Y6C2N (No. 12), (010) surface plane, 3.5 Å thick film / r²SCAN / density of electronic states g(E) within roughly 0.2 eV on either side of the Fermi level 0.833 states/eV per atom
Ta6WMo (No. 139), (100) surface plane, 9.1 Å thick film / PBEsol / density of electronic states g(E) within roughly 0.2 eV on either side of the Fermi level 0.959 states/eV per atom
Y8Ag2Ga, (100) film, about 8 Å thick (on the ordered crystal's own axes), with Cu for the outermost Ag / mBEEF / density of electronic states g(E) within roughly 0.2 eV on either side of the Fermi level 0.954 states/eV per atom
Y3NiIn3Sn2 (No. 189), (10-10) surface plane, 19.5 Å thick film / PBEsol / density of electronic states g(E) within roughly 0.2 eV on either side of the Fermi level 0.518 states/eV per atom